| formula | symmetry | case | method | remark | result |
|---|---|---|---|---|---|
| α-cristobalite SiO2(101) with 4.9 Q³ silanols/nm² | - | surface O atom (bonded to Si, and to Sb of the adsorbate; 0.4 Å below the adsorbate-free surface's top heavy atom) beside the adsorbed product of the step O-Sb(NMe2)2* + H2O → O-Sb(NMe2)(OH)* + HNMe2 (earlier: Sb(NMe2)3 binds at O-H and loses NMe2 as HNMe2), θ = 0.61 nm⁻² | r2SCAN on r2SCAN+rVV10 geometries | the product may have lower forms; less sure, as electrons probably drifted into a level that the hole pulls down | Bader charge of O (with the core hole, counting its charge) -0.86 e |
| β-Si3N4(0001) surface with 6.0 NH2 and 6.0 NH groups per nm² | - | etch step (*N)SiF3 + HF(g) → *NH + SiF4(g) (HF breaking the last Si-N back bond; once the site has reacted with 2 HF; the site also has a dative bond), lateral cell area of 1.50 nm² | ωB97M-V//r2SCAN+rVV10 | not checked against measurements; other bonds change too; the reference surface relaxed to a lower form | adsorption energy before reaction (negative if bound) -0.69 eV; reaction energy (from the separated reactants to the separated products) -0.53 eV |
| 14.9 F/nm² adsorbed on the initially bare 4H-SiC (11-20) surface | - | removal of one surface atom as SiF3(g), lateral cell area of 1.07 nm² | HSE06//r2SCAN+rVV10 | not checked against measurements; a rebuilt layer, which a real surface needn't reach; an upper bound | removal energy (at the easiest site found, with any ligands taken from the surface) 2.98 eV |
| cassiterite (SnO2) | - | N_O–Sb_Sn pair, charge +1, spin 1/2, about Cs symmetry, nucleus: Sn with 6 O at 2.05 to 2.09 Å, 4.71 Å from the atom with the most spin | DD-PBE0 on HSE06 geometries | - | net spin on the atom (in its Voronoi cell) -0.001 electrons |
| the reactant complex of the gas-phase abstraction Pt(CH3)2(cod) + Br → Pt(CH2)(CH3)(cod) + HBr | - | doublet; cod: 1,5-cyclooctadiene | ωB97X-D3(BJ) | - | entropy at 298 K and 1 bar relative to the separated reactants -120.5 J/(mol K); Pt-Br distance (additional bond between the two reactants) 2.59 Å; Pt-Br Mayer bond order (additional bond between the two reactants) 0.73; total Hirshfeld charge on the first reactant's atoms 0.29 e; net spin population on the first reactant's atoms 0.67 |
| wurtzite GaN | P63mc | interstitial Ta, net spin 1 μB at charge +4 and 0 μB at charge +3, in a metastable form at charge +4 | HSE06 + one-dimensional multiphonon theory | the same atoms are lower as another defect; an unsure charge correction; other routes probably dominate; the repulsion is overstated; such values missed their lab check badly, and real capture can be far faster | direct multiphonon capture cross-section at 300 K (hole capture at charge +3) 4.5e-23 cm²; direct multiphonon capture cross-section at 450 K (hole capture at charge +3) 2.6e-22 cm²; direct multiphonon capture coefficient at 300 K (hole capture at charge +3) 4.5e-16 cm³/s; activation energy of the capture cross-section near 300 K (hole capture at charge +3) 0.12 eV |
| zinc-blende GaP | F-43m | As on Ga's site, neutral | r2SCAN + T-matrix | not checked against measurements | lowest resonant phonon-scattering frequency (sharp or broad, from the scattering phase shifts) 2.0 THz |
| the reaction 1/2 [ScBr3]2(g) + 15/2 SiH2I2(g) → ScSi(s) + 5 SiHI3(g) + 3/2 SiBr2(g) + 5 H2(g) | - | - | r2SCAN+rVV10//rev-vdW-DF2 | this method missed its lab check, putting depositions too far uphill | electronic reaction energy 3.80 eV; reaction free energy with each gas at 1 bar (200 °C) 1.92 eV; reaction free energy with each gas at 1 bar (300 °C) 1.58 eV; reaction free energy with each gas at 1 bar (400 °C) 1.22 eV |
| ionization of [Hf(C2H3O2)2(OH)2(H2O)2] in water to its conjugate base [Hf(C2H3O2)2(OH)3(H2O)]⁻ and H⁺ | - | ligand, in any protonation state: acetate | ωB97M-V/SMD//B3LYP-D4 with 12 explicit outer waters | this method missed its lab check; the method's mean absolute error on like measurements is 1.6 log units | pKa at 25 °C 5.5; standard Gibbs energy of reaction at 25 °C 31.3 kJ/mol |
| reaction Ni(Me-amd)2* → Ni(Me-amd)* + Me-amd* on Al-terminated NiAl(100) | - | Me-amd: N,N'-dimethylacetamidinate | harmonic transition-state theory on r2SCAN+rVV10//rev-vdW-DF2 | the same calculation in rev-vdW-DF2 missed its lab check on barriers | log10 of the forward rate constant in s⁻¹ (200 °C) 10.3; log10 of the forward rate constant in s⁻¹ (300 °C) 10.7; log10 of the forward rate constant in s⁻¹ (400 °C) 11.0; log10 of the backward rate constant in s⁻¹ (300 °C, per site at unit coverages) 4.3; log10 of the reaction probability per collision from the gas (300 °C) 0.0 |
| a CuInP2S6-type monolayer of CuYP2S6 | - | lowest form kept from a search in a 1×2 cell, on the polar form's lattice, space group P21 | r2SCAN+rVV10 | not checked against measurements; only roughly relaxed, and may have returned to the polar or another known form | energy relative to the polar form -62 meV per 10-atom cell; magnitude of the electrostatic potential step across it 0.00 V; thickness between its outer atomic planes 3.72 Å |
| aqueous oxidation of the Ge-Ge bond of Ge(OGeH3)2(GeH3)-GeH3 (a cluster model of germanium under its native oxide) by H2O2 | - | 1 M etchant, +3 explicit H2O, multi-step oxidation | ωB97M-V/SMD//B3LYP-D4 | this method missed its lab check | electronic energy of the reactant complex relative to the separated reactants -51.7 kJ/mol; electronic energy of the first transition state relative to the separated reactants (Ge-O forms and 2 H transfers) 22.5 kJ/mol; electronic energy of the intermediate relative to the separated reactants (adduct) 15.1 kJ/mol; electronic energy of the second transition state relative to the separated reactants (Ge-O forms, Ge-Ge breaks and O-O breaks) 66.6 kJ/mol; electronic energy of the product complex relative to the separated reactants -434.8 kJ/mol |
| gaseous SiF3(OiPr) | - | name: trifluoro(isopropoxy)silane | binary-encounter-Bethe (BEB) theory on G0W0 levels//ωB97X-D3(BJ) | not checked against measurements | total electron-impact ionization cross section at 12 eV 0.00945 Å²; total electron-impact ionization cross section at 15 eV 0.581 Å²; total electron-impact ionization cross section at 20 eV 3.09 Å²; total electron-impact ionization cross section at 30 eV 8.02 Å²; total electron-impact ionization cross section at 50 eV 12.9 Å²; total electron-impact ionization cross section at 70 eV 14.6 Å² |
| TiSi | Pnma, #62 | vacancies created by randomly removing Si atoms, 12% of Si sites or 6.2 defects per 100 total sites, initial magnetic moments parallel, no phonons, isotropic average | r2SCAN + Kubo-Greenwood on PBEsol geometries | may be somewhat high, as the method gives the perfect crystal a resistivity too; the host has few or slow carriers, so it may be off severalfold; this functional tends to overestimate metals' moments; relaxed without spin | residual resistivity of one spin channel alone (spin parallel to the starting moments) 290 μΩ cm; residual resistivity of one spin channel alone (spin antiparallel to the starting moments) 340 μΩ cm |
| [Au(C2H6NO)(H2O)2]²⁺ in aqueous solution | - | square planar, singlet, ligand bound by 1 alcohol O and 1 amine N; ligand, in any protonation state: ethanolamine | B3LYP-D4/C-PCM with no outer waters | - | highest harmonic wavenumber 3739 cm-1 |
| vacancy on the Ge site near the interface of HfO2/SiO2 on Si0.75Ge0.25(001) pseudomorphic to Si | - | depth 7.3 Å into Si0.75Ge0.25 from interface 4 (bottom Si0.75Ge0.25(001)/SiO2 interface), bonded to 1 Ge and 3 Si | hybrid DFT (HSE06) | one site in one model; shallow levels aren't counted; the defect moves or rebonds away from this site | stable charge with the Fermi level at the VBM of Si0.75Ge0.25 0.00 e; stable charge with the Fermi level at the CBM of Si0.75Ge0.25 -2 e |